Calculated properties

Calculations on the band of the antisymmetric Si-C stretch of CH3 bonded to Si (mixed with the skeletal bend at Si bonded to two C, Cl and O; rock of CH3 bonded to Si; one mode per cell) at the reacting site after the step O-H* + SiMe3Cl → O-SiMe2Cl* + CH4 on amorphous SiO₂ with a surface OH density of 4.1 nm⁻² (cell area 1.5 nm²) with rev-vdW-DF2 (remark: one small patch, and a learned potential made the glass; the product may have lower forms) yield an avg. bond length (stretching bonds) of 1.853 angstrom.
With r2SCAN+rVV10, we obtain for single Nb atom on defective monolayer h-BN (divacancy, free-standing) (at its landing site) (remark: this method missed its lab check) an atom–sheet distance, measured from the sheet's mid-plane of 1.08 angstrom.
With HSE06 on r2SCAN geometries, we obtain for a Ga atom (neighbours O at 1.83, 1.85 and 1.89 Å; H at 2.00 Å; nearest metal Ga at 3.06 Å; 1.64 Å from the defect) at an O vacancy holding one H (charge 0; as H on metal; the missing O was bonded to 3 Ga; nearest metals Ga at 1.6 Å, Ga at 2.1 Å, Ga at 2.1 Å, Zn at 3.4 Å and Ga at 3.5 Å) in amorphous Ga-Zn oxide (Ga:Zn = 2:1) (remark: not checked against measurements; a learned potential made the glass; this method's Ga and In couplings were 30 to 70% too small in two measured radicals; the isotropic part lacks core polarization; this form is never the stable one in HSE06) a ⁶⁹Ga isotropic hyperfine coupling constant of 1081 MHz, a smallest-magnitude ⁶⁹Ga A-tensor principal value of 1037 MHz, a principal value of A(⁶⁹Ga) with the second-largest magnitude of 1040 MHz and a principal ⁶⁹Ga hyperfine coupling constant of largest magnitude of 1166 MHz.
Calculations on SiMe3Cl adsorbed on bare β-Si3N4(0001) (coverage 0.67 per nm², intact) with rev-vdW-DF2//r2SCAN+rVV10 (remark: not checked against measurements; the surface is metastable, as it has a lower form; at best metastable, as a reacted form is lower in r2SCAN+rVV10) yield an E_ad (negative values indicate attraction to the surface) of -1.11 eV.
With PBE0-D3(BJ)//ωB97X-D3(BJ), we obtain for the gas-phase oxidative addition Ru(C2H5)Cp(CO) + SiH2Cl2 → RuH(SiHCl2)(C2H5)Cp(CO) (remark: the same calculation in ωB97M-V missed its lab check on activation energies) a ΔH‡(298 K) relative to separated reactants on the singlet surface of 38.1 kJ mol⁻¹.
Calculations on the (C_Si–Oᵢ) defect complex in 4H-SiC (4H polytype, charge 0, C1 symmetry, local vibrational mode: the 6th highest of 6, in a phonon gap) with DFT (r2SCAN) (remark: its lab check passed, but had no case like this) yield a harmonic vibrational wavenumber of 658 cm-1 and an ω_harm (¹²C → ¹³C at the defect's C) of 656 cm-1.
With transition-state theory on ωB97M-V//PBE0-D3(BJ), we obtain for the gas-phase reaction SiH2(NMe2)2 → SiH(NMe2) + HNMe2 (remark: not checked against measurements) a common logarithm of the unimolecular rate coefficient in the high-pressure limit (s⁻¹), 200 °C of -18.1, a common logarithm of the unimolecular rate coefficient in the high-pressure limit (s⁻¹), 300 °C of -12.6 and a common logarithm of the unimolecular rate coefficient in the high-pressure limit (s⁻¹), 400 °C of -8.7.
Calculations on the gas-phase dissociation WO2(OH)(OtBu)⁻ → WO2(OH) + OtBu⁻ with ωB97M-V//ωB97X-D3(BJ) (remark: not checked against measurements) yield a dissociation energy D_0 of 4.06 eV.
With DD-r2SCAN, we obtain for the (Hᵢ–Nᵢ) defect complex in w-AlN (ground-state configuration in each charge state) (remark: not checked against measurements) a transition level ε(-2/0) measured from the VBM of 4.90 eV, a rate of change with pressure of E_T − E_V for the (0/-2) level of 4 meV/GPa and a ∂(E_CBM − ε(0/-2))/∂P of 40 meV/GPa.
Calculations on adsorbed SF₆ on Si(111):CH₃ with every surface Si site bearing one CH₃ (adsorbed as the whole molecule, 0.87 per square nanometre) with ωB97M-V//r2SCAN+rVV10 (remark: not checked against measurements) yield an E_ad (negative values indicate attraction to the surface) of -0.19 eV.
Calculations on the O adatom on the (111) surface of Rh [Fm3̄m, #225] (close-packed, square-faceted A steps separated by 13.1 Å terraces on unreconstructed vicinal (557), one O for every 8.0 Å of step) with DFT-PBEsol (remark: not checked against measurements) yield an energy gain on moving from the preferred terrace site to the preferred step site (positive if more stable at the step) of 0.19 eV, a change in step energy per unit length on moving O from the terrace to the step of -24 meV/Å, a dilute-limit Boltzmann estimate of log10(best step site occupancy/best terrace site occupancy) at 25 °C of 3.3, a dilute-limit Boltzmann estimate of log10(best step site occupancy/best terrace site occupancy) at 200 °C of 2.0 and a dilute-limit Boltzmann estimate of log10(best step site occupancy/best terrace site occupancy) at 400 °C of 1.4.
With r2SCAN + harmonic transition-state theory, we obtain for an interfacial Ge dangling bond (Si₂Ge back-bonds) at SiO₂ on unstrained Si₀.₂₅Ge₀.₇₅(001) (0.9 Å into the Si0.25Ge0.75 from interface 1, total charge +1, reaction: Ge-H + H on an anion → bare Ge + H2) (remark: one path at one site in one model; only H's modes are counted; no tunnelling; the same calculation in HSE06 missed its lab check) a deuterium kinetic isotope effect (k_H/k_D) for the backward reaction at 125 °C of 2.0 and a deuterium kinetic isotope effect (k_H/k_D) for the backward reaction at 400 °C of 2.0.
With HSE06 + transition-state theory with r2SCAN prefactors, we obtain for a-In-Ga-Zn-O (In:Ga:Zn = 10:1:1) containing an H_i defect (model 5 (177 atoms/cell)) (remark: a learned potential made the glass; the activation energy is too high, to judge by measurements) a log D (base 10, D in cm²/s) for the +1 charge state at 100 °C of -19.1, a log D (base 10, D in cm²/s) for the +1 charge state at 200 °C of -15.4, a log D (base 10, D in cm²/s) for the +1 charge state at 300 °C of -12.9 and a log D (base 10, D in cm²/s) for the +1 charge state at 400 °C of -11.1.
With DFT (r2SCAN), we obtain for an O atom (bonded to 1 In, 1 Ga and 1 Zn; 2.95 Å from the defect) at an O vacancy holding one H (charge +1; as H on metal; the missing O was bonded to 1 In, 2 Ga and 1 Zn; nearest metals Ga at 1.8 Å, Ga at 2.1 Å, In at 2.2 Å, Zn at 2.4 Å and Zn at 3.6 Å) in a-InGaZnO (In:Ga:Zn = 1:2:1) (remark: such values missed their lab check; a learned potential made the glass) a ¹⁷O quadrupolar coupling constant C_Q of 4.40 MHz and an EFG asymmetry parameter η of 0.46.
With ωB97M-V//ωB97X-D3(BJ), we obtain for gaseous WH2F⁻ (anion of: fluorodihydridotungsten) a ground-state spin multiplicity (2S + 1) of 5.
With B2GP-PLYP-D3(BJ)//ωB97X-D3(BJ), we obtain for the gas-phase dissociative electron attachment e⁻ + AlCl2(NMe2) → AlCl2⁻ + NMe2 (remark: not checked against measurements) a reaction threshold energy from thermochemistry at 0 K of 1.77 eV.
Calculations on the hafnium vacancy at the hafnium/silicon-terminated (001) face of HfSi₂ in the C49 structure (bulk-terminated surface) with PBEsol + transition-state theory with r2SCAN vibrations (remark: the same calculation in r2SCAN missed its lab check on pure metals' adatoms; its lowest form is Si vacancy plus Si on Hf's site; a lower path may exist; this ideal face wouldn't be stable in equilibrium) yield a log10 D_defect (cm²/s) at 300 °C, ∥ [100] of -18.8, a decimal logarithm of the thickness-weighted surface mass diffusivity δD in cm³/s at 100 °C, [100] direction, in the stoichiometric crystal of -47.4, a decimal logarithm of the thickness-weighted surface mass diffusivity δD in cm³/s at 300 °C, [100] direction, in the stoichiometric crystal of -33.5 and a decimal logarithm of the thickness-weighted surface mass diffusivity δD in cm³/s at 400 °C, [100] direction, in the stoichiometric crystal of -29.7.
Calculations on the reaction ZrCl4 → ZrCl3* + Cl* at a full inhibitor layer of butanethiol (bound by BuSH → C4H9S* + ½ H2; 5.6 per nm²), less one molecule per cell, on clean TiN(100) surface (1.78 nm² supercell) with r2SCAN+rVV10 (remark: not checked against measurements; other bonds change too; the inhibitors move aside, over an unknown barrier; the reference layer relaxed to a lower form) yield an energy change of reaction from isolated reactants to adsorbed products of -0.76 eV.
Calculations on a Cl atom (in Cl4Ta; bonded to Ta; accepting an H bond from O) of the adsorbed product of the step O-H* + TaCl5 → O-TaCl4* + HCl on hydroxylated monoclinic HfO2(001), with 7.6 bridging OH per nm² (coverage 0.95 per nm²) with r2SCAN ΔSCF on r2SCAN+rVV10 geometries (remark: its lab check passed, but had no case like this; the product may have lower forms) yield a Cl 2p3/2 binding energy (referenced to the vacuum level of the adsorbate-free surface, calibrated to one measured line) of 203.21 eV.
Calculations on a pair of neutral Pd and W atoms in vacuum (for the lowest-energy unrestricted determinant found) with scalar-relativistic r2SCAN yield a ⟨S**2⟩ at r = 1.5 Å of 2.01, a ⟨S**2⟩ at r = 1.6 Å of 6.03, a ⟨S**2⟩ at r = 1.8 Å of 6.04, a ⟨S**2⟩ at r = 2 Å of 6.03 and a ⟨S**2⟩ at r = 2.2 Å of 6.05.
With LAK with a full core hole on r2SCAN geometries, we obtain for an O atom (neighbours Ga at 1.93 Å (which has 6 O), Ga at 1.95 Å (5 O), In at 2.18 Å (5 O)) in amorphous phase of InGaZnO₄ (270 K/ps quench) (melt-quench model no. 1, without defects, 1 eV smearing, energy calibration from the experimental ZnO peak position) (remark: such values missed their lab check; a learned potential made the glass) an energy of the 5th of 5 peaks in the oxygen K-edge X-ray absorption spectrum of 547.5 eV.
With PW6B95-D3(BJ)//ωB97X-D3(BJ), we obtain for the pre-reaction complex of the gas-phase protolysis RhCl(CO)₂ + N₂H₄ → Rh(NH₂NH)(CO)₂ + HCl (2S+1 = 1) (remark: not checked against measurements) a 298 K enthalpy referenced to the isolated reactants of -152.3 kJ mol⁻¹.
With RPBE//rev-vdW-DF2, we obtain for the reaction Al(CH3)ClI* → Al(CH3)I* + Cl* on Al-terminated θ-CuAl2(001) a reaction barrier measured from the adsorbed reactant of 0.34 eV and a saddle-point energy with respect to the gaseous reactant of -0.71 eV.
Calculations on L12 Ni₃Si (r2SCAN-optimized geometry) with r2SCAN + Boltzmann transport with a constant relaxation time (remark: this method missed its lab check on Hall coefficients for a constant mean free path; the mean Hall coefficient's sign depends on the scattering that is assumed) yield a low-field Hall coefficient R_0 at T = 295 K of -7.27 ×10⁻¹⁰ m³/C.
Calculations on GaAs (F-43m) with Be on 6.25% of the Ga sites (1.4×10²¹ cm⁻³) (periodic array of neutral dopants, at the undoped r2SCAN lattice, site symmetry -43m) with DFT (r2SCAN) (remark: not checked against measurements) yield a mean NN distance d_NN of Be of 2.301 angstrom, a magnitude of the Be off-centring from the lattice site of 0.00 angstrom and a mean undoped-host bond length at the substitution site of 2.454 angstrom.
Calculations on gaseous PtO2 (name: platinum dioxide) with ωB97M-V//ωB97X-D3(BJ) yield an O 2p weight in the excess-electron MO of the relaxed anion of 59 %, a Pt 5d weight in the excess-electron MO of the relaxed anion of 40 % and an excess-electron orbital RMS radius (optimised anion) of 1.5 angstrom.
With hybrid DFT (HSE06), we obtain for (Mg, Sn)-codoped w-AlN with Mg on 4.17% and Sn on 4.17% of cation sites (fully relaxed, single Al₄₄Mg₂Sn₂N₄₈ SQS) a piezoelectrically stiffened longitudinal sound velocity along the c axis of 10.58 km s⁻¹.
With non-spin-polarized r2SCAN+rVV10//rev-vdW-DF2, we obtain for the dissociation of adsorbed C₂H₅ to adsorbed CH₃ and CH₂ on IrAl(110) (remark: the same calculation in rev-vdW-DF2 missed its lab check; these minima needn't be the lowest) a forward activation energy from the local minimum immediately preceding the transition state of 1.506 eV and an activation energy for the back reaction from the local minimum just after the saddle point of 1.098 eV.
With rev-vdW-DF2, we obtain for MoF adsorbed on Mo(110) with an F precoverage of 3.6 nm⁻² (surface cell area 1.12 nm²) a shortest Mo_ads–Mo_surf distance of 2.47 angstrom and a Mo–F bond length in the adsorbate of 1.89 angstrom.
Calculations on the reaction Ru(acac)* + O* → Ru* + CH3C(O)2CHC(CH3)O* on Ru(10-11) (acac: acetylacetonate) with rev-vdW-DF2 (remark: this method puts whole depositions too far uphill; close to its periodic image, so may depend on the cell's size) yield a ΔE_r (each adsorbed species calculated separately) of 0.73 eV.
Calculations on the etch step *WO2 + *Cl → WO2Cl(g) (the W is an adatom, and takes Cl from the terrace) on W(110) with 5.3 Cl per nm² on its terrace (1.13 nm² cell) with r2SCAN+rVV10 (remark: not checked against measurements; the open-shell product is less sure) yield a ΔE to the separated products of 5.37 eV, a desorption energy of the product molecule of 5.31 eV and an energy to desorb the gaseous product from its lowest-energy adsorbed form found of 5.60 eV.
With B2GP-PLYP-D3(BJ)//ωB97X-D3(BJ), we obtain for the dissociation of gaseous Mo(CO)(N₂) into Mo(N₂) and CO (remark: not checked against measurements; a ground state's spin is unsure; a ligand is only loosely held, with no true bond) a bond dissociation energy (BDE) at 0 K of 1.26 eV.